Crystal; Symmetry; System; Theory; Result; measured
rhombohedral La2SnAs; R-3m; -; r2SCAN; formation energy -1.26 eV per atom; -
ZnMoO4; P2/c; -; DD-r2SCANH with spin-orbit coupling; calculated band gap 4.11 eV; band gap = 3.22 eV (wolframite)
NdSe2; P21/c; (100) surface; r2SCAN+rVV10; surface energy 0.68 J/m²; -
orthorhombic Be31NiO32; Fmm2; -; r2SCAN; formation energy -2.88 eV per atom; -
monoclinic K3As2Te4; C2/c; -; r2SCAN; "density 3.54 g/cm³; energy above competing phases 55 meV/atom; cohesive energy 2.59 eV/atom; states at Fermi level 0.35 per eV per atom"; -
rhombohedral BiScTe3; R3m; -; r2SCAN+D4; "density 6.50 g/cm³; energy above competing phases 24 meV/atom"; -
(101) tetragonal SrZn3Ga surface; I4mm; -; r2SCAN; surface energy 1.01 J/m²; -
Na2InAlS4; I-4; -; r2SCAN+rVV10; bulk modulus 34 GPa; -
triclinic Ca4TiN4; P-1; -; r2SCANh; magnetic moment 0.00 μB per atom; -
spinel ZnSc2O4; -; -; HSE06; volume 11.9 Å³ per atom; -
(10-13) hexagonal HoCuGe surface; P63mc; -; r2SCAN; surface energy 1.48 J/m²; -
CdClF; R-3m; -; r2SCAN+rVV10; volume 18.7 Å³ per atom; -